Simulation summary

We ran DFT (PBEsol) on CrTiCN (R3m) (-2% biaxial strain in the (0001) plane) and found that its electronic density of states near the Fermi level (within about 0.2 eV) is 0.714 states/eV per atom, its ⟨vF⟩ is 2.129 10⁵ m/s, its spin polarization around the Fermi energy is 42.46 %, its elastic strain energy is 9.031 meV per atom and its mean in-plane stress σ∥ (positive = tensile) is -8.906 GPa.